Calculated properties

A sheet of CuF<sub>2</sub> was studied in HSEsol, where its calculated electronic band gap equals 4.71 eV.